Crystal  Space group  Functional  Result
Au2PtMn  P4/mmm  r²SCAN  total DOS at the Fermi energy calculated with SOC 0.20 per eV per atom
Ti3Ni2Rh  P4/mmm  r²SCAN  optical dielectric constant (real part, 633 nm) 2.9; imaginary permittivity ε″ at 633 nm 10
BiIn2  Fmmm  r2SCAN+rVV10  optical dielectric constant (real part, 633 nm) -33; imaginary permittivity ε″ at 633 nm 38
AgIrS2O8  C2/m  r²SCAN  electron effective mass along the b axis 0.69 m₀; electron effective mass along a direction 8° from [100] 14 m₀; electron effective mass at 8° from the normal to the ab plane 49 m₀
RuLaCa2C4  C2/m  r²SCAN  average Bader charge of Ca 1.46 e; average Bader charge of La 1.40 e; average Bader charge of Ru -0.54 e; average Bader charge of C -0.95 e
CmH2Cl  P-3m1  HSE06  theoretical bandgap energy 2.63 eV
CoZnCuF6  C2/c  r2SCAN+U  electric field gradient Vzz at Cu -24.4 ×10²¹ V/m²; asymmetry parameter of the electric field gradient at Cu 0.23; Cu NQCC (absolute value) 130 MHz; highest nuclear quadrupole resonance frequency of copper 65.4 MHz; electric field gradient Vzz at Zn -5.98 ×10²¹ V/m²; asymmetry parameter of the electric field gradient at Zn 0.33
ReCsBrCl3  Ama2  r2SCAN+rVV10  modulus of rigidity 7.7 GPa; Young's modulus of elasticity 20.3 GPa; Poisson's ratio (μ) 0.31; crystal density 4.70 g/cm³; bulk modulus 18.2 GPa; A^U 0.20
Na2LiPuI6  R3  r2SCAN+rVV10  μ0M 0.16 T
TcGaSr2O6  Fm-3m  r²SCAN  plasma energy 2.08 eV; RMS Fermi velocity 2.60 ×10⁵ m/s; ρλ 29.7 ×10⁻¹⁶ Ω m²; current spin polarization 100 %
AlZn4Pt5  P4/mmm  r²SCAN  density of states at the Fermi energy 0.21 per eV per atom
Cs2CeS2Cl2  I4/mmm  r²SCAN  r2SCAN band gap without spin-orbit coupling 0.65 eV
InAg3Cu  P-1  r²SCAN  electric field gradient Vzz at In 5.00 ×10²¹ V/m²; asymmetry parameter of the electric field gradient at In 0.31; In NQCC (absolute value) 93.3 MHz; highest nuclear quadrupole resonance frequency of indium 15.4 MHz
PbNa4Ge2Se6  C2  r2SCAN+rVV10  average volume per atom 25.3 Å³/atom
Y2Mn12P7  P-6  r²SCAN  single-crystal elastic constant C11 193 GPa; single-crystal elastic constant C12 34.5 GPa; single-crystal elastic constant C13 43.6 GPa; single-crystal elastic constant C33 167 GPa; single-crystal elastic constant C44 83.0 GPa
Cr2InRbO8  C2/m  r²SCAN  CBM effective mass 3.30 m₀